Calculated properties

Calculations on a Ga atom (bonded to 5 O at 1.86 to 2.17 Å) in non-crystalline InGaZnO₄ (defect-free, melt-quenched sample 8) with r2SCAN with semicore states (remark: such values missed their lab check; a learned potential made the glass) yield a quadrupole coupling C_Q of ⁷¹Ga of -23.4 MHz.